r²SCAN gives a Zn atom (bonded to 4 O and 1 H; to 4 O without the defect; 2.22 Å from the defect) at interstitial H (charge -1; as H on metal; nearest metals Zn at 1.7 Å, Zn at 1.8 Å, Zn at 2.2 Å, Zn at 2.7 Å and Zn at 2.7 Å) in amorphous indium zinc oxide with an atomic In:Zn ratio of 1:5 (remark: such values missed their lab check; a learned potential made the glass; usually not the lowest form at this charge; the sign means little, as η is near 1) a nuclear quadrupole coupling constant C_Q of ⁶⁷Zn of 14.5 MHz and a quadrupole asymmetry parameter η of 0.95. LAK on r2SCAN geometries gives a Zn atom (bonded to 4 O; 2.53 Å from the defect) at an O vacancy (charge +2; the missing O was bonded to 4 Zn; nearest metals Zn at 2.1 Å, Zn at 2.4 Å, Zn at 2.5 Å, Zn at 2.5 Å and Zn at 3.0 Å) in amorphous gallium zinc oxide with an atomic Ga:Zn ratio of 1:5 (remark: such values missed their lab check; a learned potential made the glass) a nuclear quadrupole coupling constant C_Q of ⁶⁷Zn of -29.9 MHz. LAK on r2SCAN geometries predicts that a Zn atom (bonded to 4 O; 2.78 Å from the defect) at interstitial H (charge -1; as H on metal; nearest metals Zn at 1.8 Å, In at 2.0 Å, Zn at 2.8 Å, Zn at 3.0 Å and In at 3.0 Å) in amorphous In-Zn oxide (In:Zn = 1:2) (remark: such values missed their lab check; a learned potential made the glass; usually not the lowest form at this charge) has a nuclear quadrupole coupling constant C_Q of ⁶⁷Zn of 15.9 MHz. r²SCAN predicts that a Zn atom (bonded to 3 O; to 4 O without the defect; 2.37 Å from the defect) at an O vacancy (charge +2; the missing O was bonded to 1 Ga and 3 Zn; nearest metals Ga at 2.1 Å, Zn at 2.4 Å, Zn at 2.4 Å, Zn at 2.6 Å and Zn at 3.3 Å) in amorphous gallium zinc oxide with an atomic Ga:Zn ratio of 1:2 (remark: such values missed their lab check; a learned potential made the glass; includes a lasting rearrangement of the glass) has a nuclear quadrupole coupling constant C_Q of ⁶⁷Zn of 59.7 MHz and a quadrupole asymmetry parameter η of 0.47.